Formula  Case  Theory  Remark  Result
S-decorated O vacancy near the interface of amorphous Al2O3 on amorphous InGaZnO4  depth in a-InGaZnO4 = 2.4 Å, relative to interface 1  HSE06  one site in one model  net magnetic moment (spin only) in charge state +4 0.00 μB; shortest bond distance from the S atom, to a neighbouring O, charge state +4 1.498 Å; partial charge of the sulfur atom from intrinsic atomic orbitals, charge state +4 1.09 e
an adatom of H on free-standing monolayer GaSe  -  HSE06  the same atoms are lower as another defect; such sites, shapes and spins missed their lab check  net spin polarization N_↑ − N_↓ in the +1 charge state 0.0 μB; H–Se bond length to the nearest neighbor (q = +1) 1.47 Å; h_H above the outer atomic plane (q = +1) 1.12 Å; Bader charge of the H atom in charge state +1 -0.01 e; net spin polarization N_↑ − N_↓ in the 0 charge state 1 μB; H–Se bond length to the nearest neighbor (q = 0) 1.52 Å
Fe adatom on free-standing monolayer 2H-WS2  -  HSE06  such sites, shapes and spins missed their lab check  net spin polarization N_↑ − N_↓ in the +1 charge state 3 μB; Fe–S bond length to the nearest neighbor (q = +1) 2.32 Å; h_Fe above the outer atomic plane (q = +1) 1.39 Å; Bader charge of the Fe atom in charge state +1 0.78 e; net spin polarization N_↑ − N_↓ in the 0 charge state 4 μB; Fe–S bond length to the nearest neighbor (q = 0) 2.36 Å
freestanding monolayer h-BN with Au substituted at the N site  -  HSE06  such sites, shapes and spins missed their lab check  net spin polarization N_↑ − N_↓ in the +2 charge state 0.0 μB; Au–B bond length to the nearest neighbor (q = +2) 2.15 Å; Bader charge of the Au atom in charge state +2 -0.31 e; net spin polarization N_↑ − N_↓ in the +1 charge state 1 μB; Au–B bond length to the nearest neighbor (q = +1) 2.15 Å; Bader charge of the Au atom in charge state +1 -0.61 e